{"formula": "SrCu8P4", "sg": "I4/m", "xc": "r2SCAN meta-GGA", "mean Bader charge (Sr) [e]": 1.50, "mean Bader charge (Cu) [e]": 0.23, "mean Bader charge (P) [e]": -0.84}
{"formula": "Co5Si", "sg": "Cmmm", "xc": "r2SCAN meta-GGA", "nearest neighbours (Co–Si) [Å]": 2.37, "nearest neighbours (Co–Co) [Å]": 2.38}
{"formula": "TaNiS5", "sg": "Cmcm", "xc": "r²SCAN+rVV10", "quadrupole coupling size (Ta) [MHz]": 380, "highest NQR line (Ta) [MHz]": 79.9}
{"formula": "Sn2OF2", "sg": "P4_2/nmc", "case": "119Sn Mössbauer spectroscopy", "xc": "r2SCAN meta-GGA", "isomer shift against CaSnO3 or SnO2 (Sn) [mm/s]": 3.68, "quadrupole splitting (Sn) [mm/s]": 2.62, "field gradient Vzz (Sn) [×10²¹ V/m²]": -31.3, "field gradient's asymmetry (Sn)": 0.27}